Simulation summary

CuAu-ordered Ga₀.₅Al₀.₅As (P-4m2); GGA-PBEsol; mass per unit volume: 4.483 g/cm3; mean NN distance: 2.457 Å; unit-cell edge length a: 4.015 Å; unit-cell edge length c: 5.666 Å; mean distance between the arsenic site and the 4 closest atoms: 2.457 Å